{"formula": "LaScZn4", "sg": "F-43m, cubic", "case": "neutral antisite Sc on the La sublattice, vs. pure elements, 24 atoms/cell", "xc": "PBEsol", "ΔE_f [eV]": -0.05}
{"formula": "BaSbAs", "sg": "P2_1/m, monoclinic", "case": "(010) surface plane, film thickness 6.4 Å", "xc": "r2SCAN", "surface energy [J m-2]": 0.61}